DFT results

Ta3Rh7 (C2/m) by r2SCAN -> lightness in the CIE L*a*b* color space 81, CIE a* 0.00, b* value -2, chroma C* 2
Ir2Si3 (P63/mmc) by r2SCAN -> lightness in the CIE L*a*b* color space 72, CIE a* -3, b* value 3, chroma C* 4